First-principles data

InGaO3 (indium gallium oxide) (R3c), neutral antisite Ga on the In sublattice, 40 atoms per supercell, pure elements as reference
functional: DFT (PBEsol)
formation energy: -0.51 eV